| Formula | Symmetry | System | Functional | Remark | Result |
|---|---|---|---|---|---|
| tetragonal (P42/nmc) ZrO2:Tm with Tm at a cation-site fraction of 12.5% and compensating V_O at an O-site fraction of 3.12% | - | zero stress, one Zr28Tm4O62 special quasirandom structure (SQS) | r2SCAN+rVV10 | - | volume per cation site 33.73 Å³ |
| gaseous Al(OH)2 | - | name: dihydroxoaluminium | CCSD(T)//ωB97X-D3(BJ) | not checked against measurements | vertical ionization energy 8.16 eV; vertical electron affinity 1.18 eV; adiabatic electron affinity 1.47 eV; anion vertical detachment energy 1.81 eV |
| monoclinic HfO2 | P21/c, #14 | Si substitutional on Hf, charge state -2, free-carrier scattering neglected, defect concentration 1 × 10²⁰ cm⁻³, T = 300 K, RTA | HSE06 (partly with r2SCAN force constants) + T-matrix and Boltzmann transport | the same calculation in r2SCAN missed its lab check on dopants that give free carriers; the defect's scattering is probably a little low; the host's anharmonic force constants fit less well than usual | phonon frequency (below which 50% of the heat is carried) 2.1 THz; phonon mean free path (below which 50% of the heat is carried) 37 nm |
| (3-aminopropyl)triethoxysilane adsorbed on Ru(0001), with a full layer of H in fcc hollows | - | intact molecule, surface coverage 0.63 nm^-2 | r2SCAN+rVV10 | at best metastable, as a reacted form is lower in r2SCAN+rVV10 | deformation energy of the surface 0.28 eV; deformation energy of the adsorbate 0.16 eV; interaction energy of the deformed adsorbate and surface -1.76 eV; nonlocal dispersion term of the adsorption energy -0.82 eV |
| Sc–Ba pair (neutral atoms, isolated) | - | most stable electronic state found within the spin-unrestricted approach | scalar-relativistic r2SCAN | - | expectation value of S² (2 Å apart) 3.78; expectation value of S² (2.2 Å apart) 3.83; expectation value of S² (2.4 Å apart) 3.80; expectation value of S² (2.6 Å apart) 3.91 |
| step with initial state cyclo[C(CC)CCCHCHCH]* and final state CCHCHCHC(C)CC* on Mo (321) | - | - | r2SCAN+rVV10//rev-vdW-DF2 | not checked against measurements | reaction energy (each species adsorbed separately) 0.03 eV |
| a-SiO2 with an OH site density of 4.1 sites/nm² | - | reaction O-[C2H6ClSi]* + Ru(EtCp)2 → O-Ru(EtCp)* + [C2H6ClSi]EtCp (Ru(EtCp)2 = bis(ethylcyclopentadienyl)ruthenium) at a full inhibitor layer of dichlorodimethylsilane (bound by SiMe2Cl2 + H* → SiC2H6Cl* + HCl; 2.8 per nm²), 1.45 nm² surface unit cell | rev-vdW-DF2//r2SCAN+rVV10 | not checked against measurements; from a constrained structure, not a true saddle; one patch of a glass that a learned potential made; the slab has a lower form | transition-state energy (relative to the separated reactants) 4.32 eV; activation barrier (from the adsorbed state) 4.88 eV |
| gas-phase dissociation IrCp(thf)⁺ → Ir(thf) + Cp⁺ | - | thf: tetrahydrofuran | ωB97M-V//ωB97X-D3(BJ) | not checked against measurements; includes a large, rough spin-orbit shift; a ground state's spin is unsure | dissociation energy at 0 K 6.56 eV |
| Co(CH2CHCH2)(CO)* → Co(CO)* + CH2CHCH2* on Si-terminated CoSi2(111) | - | - | harmonic transition-state theory on RPBE//rev-vdW-DF2 | - | log10 of the forward rate constant in s⁻¹ (200 °C) 10.7; log10 of the forward rate constant in s⁻¹ (300 °C) 11.3; log10 of the forward rate constant in s⁻¹ (400 °C) 11.7; log10 of the backward rate constant in s⁻¹ (300 °C, per site at unit coverages) 6.6 |
| Ca–Ge pair (neutral atoms, isolated) | - | most stable electronic state found within the spin-unrestricted approach | scalar-relativistic CCSD(T) | unlike r2SCAN's | net number of unpaired spins (0.5 Å apart) 2; net number of unpaired spins (0.9 Å apart) 0.00 |
| the gas-phase dissociation AlHMe → AlH + CH3 | - | - | r2SCAN-D4//ωB97X-D3(BJ) | not checked against measurements | bond dissociation energy at 0 K 2.10 eV |
| substitutional B at a Si dangling-bond site back-bonded to three N atoms near the SiO2/Si3N4 interface | - | at a depth of 6.8 Å in amorphous Si3N4 from interface 1 | HSE06 | one site in one model | net spin moment (charge state 0) 0.00 μB; length of the B atom's shortest bond, to N (charge state 0) 1.463 Å; intrinsic atomic orbital (IAO) charge of the B atom (charge state 0) 0.42 e |